First-principles data

compound; symmetry; functional; remark; highest zone-center phonon frequency [cm-1]
tetragonal Co2Zn2Ga; P4/mbm, No. 127; PBEsol; without LO-TO splitting; 341
Mg3ScNi4; P4/mmm; MACE-MPA-0 (machine-learned potential); without LO-TO splitting; 302
cubic Co4CuSe8; F-43m, No. 216; PBEsol; without LO-TO splitting; 276
orthorhombic TiRh5; Cmmm, No. 65; PBEsol; without LO-TO splitting; 261